We ran DFT-HSE06 on Zr on La's site next to interstitial O in hexagonal La2O3 in P-3m1 (charge 0, spin 1/2, about Cs symmetry, nucleus: La with 7 O at 2.37 to 2.71 Å, 2.55 Å from the atom with the most spin, mean of 2 alike) (remark: this charge is never the stable one; the isotropic part lacks core polarization) and found that its ¹³⁹La isotropic hyperfine coupling constant is -11.4 MHz and its anisotropic HF constant b of ¹³⁹La (defined by A∥ = a + 2b) is 1.16 MHz.